compound & method & breaking C-H bond distance at the TS [Å] & ν‡ (magnitude of the imaginary frequency, fixed slab) [cm⁻¹] & net atomic Bader charges summed over the adsorbate in the transition state [e] & zero-point energy contribution to the forward activation barrier [eV] \\
\hline
*CCHCCHO → *CCHCCO + *H over Ru(10-11) & rev-vdW-DF2 & 1.35 & 128 & -1.05 & -0.11 \\